DFT results

compound  space group  case  method  remark  result
Si(001) surface with a 2×1 surface unit cell and Cl termination  -  neutral In atom on Si's site, cell cross-section 2.36 nm² parallel to the surface  rev-vdW-DF2//r2SCAN+rVV10  r2SCAN+rVV10 missed its lab check  segregation energy from the ninth atomic layer to the top atomic layer (negative if favourable) -0.53 eV; segregation energy from the ninth atomic layer to the second atomic layer (negative if favourable) -0.20 eV; segregation energy from the ninth atomic layer to the third atomic layer (between the dimer rows) (negative if favourable) -0.32 eV; segregation energy from the ninth atomic layer to the third atomic layer (under a dimer row) (negative if favourable) 0.02 eV; segregation energy from the ninth atomic layer to the fourth atomic layer (between the dimer rows) (negative if favourable) -0.25 eV; segregation energy from the ninth atomic layer to the fourth atomic layer (under a dimer row) (negative if favourable) 0.13 eV
reaction Ti(CH3CH(CH3)O)2(NH3)* → Ti(CH3CH(CH3)O)(NH3)* + CH3CH(CH3)O* on N/Ti-terminated TiN(100)  -  -  rev-vdW-DF2  -  Ti-O distance in the transition state (breaking bond) 3.17 Å; magnitude of the transition state's imaginary frequency (rigid slab) 17 cm-1; net Bader charge on the adsorbate in the transition state 0.04 e; zero-point correction to the forward barrier -0.02 eV
Langmuir–Hinshelwood step RuOF4* + Si(CH3)3* → RuOF3* + SiF(CH3)3* on Ru(0001)  -  -  harmonic transition-state theory on RPBE//rev-vdW-DF2  no saddle, as the path falls straight to the products; further bonds break past the saddle  log10 of the forward rate constant in s⁻¹ (200 °C, per site at unit coverages) 8.2; log10 of the forward rate constant in s⁻¹ (300 °C, per site at unit coverages) 9.1; log10 of the forward rate constant in s⁻¹ (400 °C, per site at unit coverages) 9.7; log10 of the backward rate constant in s⁻¹ (300 °C, per site at unit coverages) -5.9
an isolated pair of neutral Co and I atoms  -  lowest electronic state found, head-on collision, by centre-of-mass energy  scalar-relativistic ωB97M-V  not checked against measurements  distance of closest approach (at 1 eV) 1.846 Å; distance of closest approach (at 3 eV) 1.760 Å; distance of closest approach (at 10 eV) 1.590 Å; distance of closest approach (at 30 eV) 1.370 Å; distance of closest approach (at 100 eV) 1.098 Å; distance of closest approach (at 300 eV) 0.867 Å
Ti2Ni2In  P42/mnm  r2SCAN-optimized geometry  LAK + Boltzmann transport with a constant mean free path  the same calculation in r2SCAN missed its lab check; so anisotropic that a polycrystal's value can lie far from the mean  apparent carrier density from the size of the mean Hall coefficient at 295 K 1.33 ×10²² cm⁻³; Hall mobility at 295 K per nm of mean free path 2.91 cm²/(V s)
Hf0.5Zr0.5O2:Be (Pca2₁, 3.12% cation-site substitution, 1.56% of O sites vacant for charge balance)  -  fully relaxed Zr16Hf15BeO63 supercell, one special quasi-random structure  r2SCAN+rVV10  -  volume per cation site 33.56 Å³; mean polar displacement of the anions from their fluorite sites 0.236 Å
gaseous C3F3  -  name: trifluoropropargyl radical  B2GP-PLYP-D3(BJ)//ωB97X-D3(BJ)  not checked against measurements; spin-contaminated  anion vertical detachment energy 3.03 eV
C  Fd-3m  Cl on C's site, charge 0, spin 3/2, about C2v symmetry, nucleus: Cl with 4 C at 1.72 to 2.05 Å, part of the defect, 2.05 Å from the atom with the most spin  PBEsol on HSE06 geometries  the ground state is unsure  quadrupole coupling eQVzz/h of ³⁵Cl -51.0 MHz; net spin on the atom (in its Voronoi cell) 0.571 electrons
gas-phase dissociative electron attachment e⁻ + InMe(OSiH3) → InMe⁻ + SiH3O  -  -  CCSD(T)//ωB97X-D3(BJ)  not checked against measurements  thermochemical threshold energy at 0 K 2.64 eV
non-crystalline In-Zn oxide of metal composition In:Zn = 5:1  -  O atom (bonded to 3 In and 1 Zn; 3.74 Å from the defect) at interstitial H (charge -1; as a hydroxyl; nearest metals Zn at 2.1 Å, In at 2.5 Å, In at 2.5 Å, In at 2.6 Å and In at 3.2 Å)  HSE06 on r2SCAN geometries  such values missed their lab check; a learned potential made the glass; it may ionize in a larger cell; metals trap two of the electrons, and in HSE06 such forms are almost never as stable as charge +1  quadrupole coupling C_Q of ¹⁷O -3.26 MHz
amorphous multicomponent oxide with In, Ga and Zn cations in a mole ratio of 10:1:1  -  O atom (neighbours In at 2.12 Å (which has 5 O), In at 2.14 Å (5 O), In at 2.20 Å (5 O), Zn at 2.32 Å (5 O)), pristine structure from quench run 1, 1 eV line broadening, absolute energy scale set by the measured peak of ZnO  r2SCAN with half a core hole  not checked against measurements; a learned potential made the glass  peak cross-section of the O K-edge absorption (1st of 2 peaks) 1.13 Mb; peak cross-section of the O K-edge absorption (2nd of 2 peaks) 1.08 Mb
reaction YOBr⁺(g) → YBr⁺(g) + O(g)  -  -  ωB97M-V//ωB97X-D3(BJ)  not checked against measurements  dissociation energy at 0 K 4.31 eV
H on the O sublattice at the 180° domain boundary on (010) in polar orthorhombic Hf0.5Zr0.5O2 (Pca2_1, No. 29)  -  cations ordered in alternating (001) layers, Pbca-type wall reversing the tetragonal pattern but keeping polar-layer registry, q = +1 defect on a 3-coordinate O site, (0.25, 0.75, 0.25) in the paraelectric parent cell, one per 53 Å² of wall, switching path with O going through the cation plane  r2SCAN on r2SCAN+rVV10 geometries  not checked against measurements; uncorrected for its images' field, which can attract the wall  barrier for the wall to step through the defect (easier direction) 0.740 eV; barrier for the wall to step through the defect (harder direction) 0.838 eV; highest overall climb for the wall to pass the defect (easier direction) 0.919 eV; highest overall climb for the wall to pass the defect (harder direction) 0.923 eV
amorphous Si3N4 with 4.3 NH2 and 4.3 NH per nm²  -  reaction [C4H10O3Si]H* + Hf(NMe2)4 → [C4H10O3Si]Hf(NMe2)3* + HNMe2 (Hf(NMe2)4 = tetrakis(dimethylamido)hafnium) at a full inhibitor layer of butyltrihydroxysilane (bound by Si(nBu)(OH)3 + NH2* → SiC4H11O3* + NH3; 3.4 per nm²), 1.16 nm² cell  ωB97M-V//r2SCAN+rVV10  not checked against measurements; its edge-sharing tetrahedra may be unusually reactive; one patch of a glass that a learned potential made; the slab has a lower form  transition-state energy (relative to the separated reactants) -0.40 eV; activation barrier (from the adsorbed state) 0.53 eV; reaction energy (from the separated reactants to the adsorbed products) -1.62 eV; reaction energy (from the separated reactants to the separated products) -1.24 eV
splitting of adsorbed Al(CH3CH(CH2)CH3)3Br into surface-bound Al(CH3CH(CH2)CH3)3 and one bromine adatom on the aluminum-terminated (110) face of Al3Ta  -  -  rev-vdW-DF2  -  Al-Br distance in the transition state (breaking bond) 3.35 Å; magnitude of the transition state's imaginary frequency (rigid slab) 32 cm-1; net Bader charge on the adsorbate in the transition state -0.89 e; zero-point correction to the forward barrier 0.03 eV
the reaction cyclo[CH(CH2CH3)CH2CH2CH2CH2]* → cyclo[C(CH2CH3)CH2CH2CH2CH2]* + H* on Ni-terminated δ-Ni2Si(100) (axes b < a < c)  -  -  r2SCAN+rVV10//rev-vdW-DF2  the same calculation in rev-vdW-DF2 missed its lab check  activation barrier from the adsorbed reactant 0.86 eV; energy of the transition state relative to the gas-phase reactant -0.19 eV
gas-phase ion-pair formation e⁻ + SnMe3(SMe) → SnMe3⁺ + SMe⁻ + e⁻  -  -  ωB97M-V//ωB97X-D3(BJ)  not checked against measurements  thermochemical threshold energy at 0 K 7.59 eV
the gas-phase dissociative electron attachment e⁻ + CF3CH=CF2 → CF3CCF2⁻ + H  -  parent molecule: 1,1,3,3,3-pentafluoropropene  B2GP-PLYP-D3(BJ)//ωB97X-D3(BJ)  not checked against measurements  thermochemical threshold energy at 0 K 2.03 eV
amorphous Si4O5N2 network  -  one Cl2 molecule, guest in the most stable position of one cell, its centre 2.55 Å from the nearest atom of the empty glass, nearest guest–host pair Cl–O at 2.80 Å  r2SCAN on r2SCAN+rVV10 geometries  not checked against measurements; a learned potential made the glass; for the intact gas, which may also react with the glass  solution energy (from the free gas, negative if bound) 0.55 eV
bare (111) face of copper  -  reaction [C4H10N]* + HfCp(NMe2)3 → NMe2* + [C4H10N]Hf(C5H5)(NMe2)2 (HfCp(NMe2)3 = (cyclopentadienyl)tris(dimethylamido)hafnium) at a full inhibitor layer of butylamine (bound by BuNH2 → C4H10N* + ½ H2; 6.1 per nm²), less one molecule per cell,, cell footprint 1.48 nm²  r2SCAN+rVV10  not checked against measurements; a higher saddle may lie on the way; an inhibitor lifts off the surface, over an unknown barrier; from a constrained structure, not a true saddle; includes a rearrangement of the surface; the top may be a constrained point on the way into the layer  transition-state energy (relative to the separated reactants) 2.04 eV; activation barrier (from the adsorbed state) 2.61 eV
Si4O5N2-covered Si(001)  -  Si atom (bonded to 2 O at 1.61 to 1.62 Å, 1 N at 1.83 Å and 1 Si at 2.33 Å; 2.3 Å from the defect's centre; 0.9 Å into the amorphous Si4O5N2 from the interface) at interstitial H (charge +1; 1.7 Å into the amorphous Si4O5N2 from the interface) in a stack  HSE06 ΔSCF  atoms' shifts narrowly missed their lab check; one small model of the interface; the frozen core made Si's shifts 12% too large in test molecules; includes this model's interface dipole  core-level Si 2p binding-energy shift (relative to the mean line inside the Si without the defect) 3.12 eV
C16 Zr2Rh  -  r2SCAN-optimized geometry  r2SCAN + Boltzmann transport with a constant mean free path  this method missed its lab check; the lattice has imaginary phonons at 295 K in one or more functionals; the bands' parts of the mean Hall coefficient nearly cancel, so unequal scattering could change even its sign  apparent carrier density from the size of the mean Hall coefficient at 295 K 17.9 ×10²² cm⁻³; Hall mobility at 295 K per nm of mean free path 0.322 cm²/(V s)
HexSH adsorbed on α-cristobalite SiO2(101) with 2.4 OSiMe3 and 2.4 OH per nm²  -  coverage 0.61 per nm², intact  rev-vdW-DF2//r2SCAN+rVV10  not checked against measurements; one of several forms of this termination  adsorption energy (negative if bound) -0.57 eV
Si(100)-(2×1), with one H on each dimer atom  -  reaction BCl3 → BCl2* + Cl*, 1.18 nm² cell, gas at 10 Pa  transition-state theory on optB88-vdW//r2SCAN+rVV10  r2SCAN+rVV10 missed its lab check on sticking probabilities; with estimated vibrations  log10 of the net rate per site in s⁻¹, ignoring competing reactions (150 °C) -17.3; log10 of the net rate per site in s⁻¹, ignoring competing reactions (250 °C) -14.0; log10 of the net rate per site in s⁻¹, ignoring competing reactions (350 °C) -11.7; log10 of the net rate per site in s⁻¹, ignoring competing reactions (450 °C) -10.8
isolated Cu⁰–Rh⁰ atom pair  -  spin-polarized (unrestricted), lowest state found  scalar-relativistic r2SCAN  -  net number of unpaired spins (0.3 Å apart) 0.00; net number of unpaired spins (0.35 Å apart) 0.00; net number of unpaired spins (0.4 Å apart) 0.00; net number of unpaired spins (0.45 Å apart) 0.00; net number of unpaired spins (0.6 Å apart) 0.00; net number of unpaired spins (0.7 Å apart) 0.00
ZrO2:Mg (Pca2₁, 3.12% cation-site substitution, 1.56% of O sites vacant for charge balance)  -  (001) layer strained biaxially by -1%, random alloy modelled by a single Zr31MgO63 SQS, no domain walls, long axis as 1 and polarization direction as 3, fluorite taken as the nonpolar reference  DFT-LDA  not checked against measurements  piezoelectric constant e33 -1.30 C/m²; piezoelectric constant e31 -0.53 C/m²; piezoelectric constant e32 -1.70 C/m²; piezoelectric constant e15 -0.05 C/m²; piezoelectric constant e24 0.86 C/m²
W on Ga's site with added H near the interface of amorphous SiO2 on amorphous InGaZnO4 (model 2)  -  4.0 Å into the amorphous InGaZnO4 from interface 1  HSE  one site in one model  net spin moment (charge state +4) 0.00 μB
Sc2AlSi2  P4/mbm  r2SCAN-optimized geometry  GGA-PBEsol  -  mean Fermi velocity 4.68 ×10⁵ m/s
gaseous PtH⁺  -  cation of: platinum monohydride  ωB97M-V//ωB97X-D3(BJ)  spin-contaminated; the ion may have a lower form  ground-state spin multiplicity 1
Ba-doped tetragonal (P42/nmc) ZrO2 with Ba on 6.25% of cation sites and compensating vacancies on 3.12% of O sites  -  fully relaxed Zr30Ba2O62 supercell, one special quasi-random structure  DFT-LDA  the same calculation in r2SCAN+rVV10 missed its lab check; the tetragonal cell is distorted, and is tetragonal only on average  mean static permittivity (at fixed strain) 38.5; lowest principal static permittivity (at fixed strain) 28.8; middle principal static permittivity (at fixed strain) 40.5; highest principal static permittivity (at fixed strain) 46.1
titanium disilicide (TiSi2)  Cmcm  no deviation from stoichiometry  PBEsol + transition-state theory with r2SCAN vibrations  the same calculation in r2SCAN missed its lab check on diffusion in compounds; leaves out a mechanism that could be faster; a lower path may exist  Arrhenius activation energy at 300 °C of the net-transport (not tracer) diffusivity of whole formula units (along c) 4.38 eV; log10 of the net-transport (not tracer) diffusivity of whole formula units in cm²/s at 100 °C (along c) -57.9; log10 of the net-transport (not tracer) diffusivity of whole formula units in cm²/s at 300 °C (along c) -37.3; log10 of the net-transport (not tracer) diffusivity of whole formula units in cm²/s at 400 °C (along c) -31.5
adsorbate-free Mo (110) facet  -  C atom (bonded to H, 2 C and Co; one of 5 alike) of intact adsorbed CoCp(CO)2, coverage 0.89 × 10¹⁴ cm⁻²  r2SCAN ΔSCF on r2SCAN+rVV10 geometries  its lab check passed, but had no case like this  core-level C 1s binding energy (from the Fermi level, calibrated to one measured line) 284.58 eV